With r2SCAN, we obtain for NiMo₂P₃ (P6₃/mmc, no. 194) a magnetic moment per atom of 0.00 μB/atom.
Calculations on CaSrNaGeN₃ (C2/m, no. 12) with r2SCAN, with faces that a learned potential relaxed and DFT didn't yield a formation energy of a 5 nm nanoparticle from MLIP-relaxed slabs (no DFT relaxation) of -0.586 eV atom⁻¹.
Calculations on FeNi8 (Cmmm) with r2SCAN yield a shear modulus G of 106 GPa and a Young's modulus of elasticity of 273 GPa.
With AMSET (r2SCAN's bands fitted to HSE06's, with spin-orbit coupling), we obtain for half-Heusler IrZrAs (temperature: 300, bands: hse06, carriers: holes, doping: 19) an AMSET hole drift mobility at T = 300 K of 201 cm2/V·s, a second-best-axis μp at 300 K computed with AMSET of 201 cm2/V·s, a relative contribution of polar optical phonons to hole scattering in the pure crystal at 300 K of 93 %, a polar optical phonon scattering rate of holes in the pure crystal at 300 K of 17.1 per ps, a μp from AMSET at 300 K and 10¹⁹ holes/cm³ of 207 cm2/V·s and an AMSET-predicted p-type electrical conductivity at a carrier density of 10¹⁹ cm⁻³ and T = 300 K of 332 S/cm.
With r2SCAN, we obtain for Ga2TeSeCl2 (P21) an E_f of -0.94 eV atom⁻¹.
With r2SCAN, we obtain for the (032) VSn₅Zn₅LiN₁₂ surface (Pc, no. 7) (remark: may be polar) a γ_surf of 1.56 J/m^2.
Calculations on Cd5Zn19O24 (Pmm2) with HSE06 yield a computed energy gap of 1.80 eV.
Calculations on ordered In₀.₇₅Ga₀.₂₅Se (P3m1, no. 156) (gap: G0W0, wavelength: 248, period: 100, width: 30, height: 150) with Meep, on r2SCAN with the gap of G₀W₀@r2SCAN yield a WGP extinction ratio at 248 nm of 42.8 dB and a WGP transmission T (λ = 248 nm) of 37 %.
Calculations on ordered LuBr₂.₅Cl₀.₅ (Pnc2, no. 30) with r2SCAN yield a magnetic moment per atom of 0.00 μB/atom.
Calculations on CsSi₈H (P2₁/m, no. 11) with r2SCAN yield a computed energy gap of 1.10 eV.
With r2SCAN, we obtain for TaAuCu₂Te₄ (P4̄2m, no. 111) (temperature: 300) a κL,c(300 K) from DFT (r2SCAN) + phonon BTE of 2.62 W/mK.
With r2SCAN+U, we obtain for vanadium oxyphosphate (P4/n, no. 85) a mass per unit volume of 3.37 g/cm³ and a formation energy with respect to competing phases of -65 meV atom⁻¹.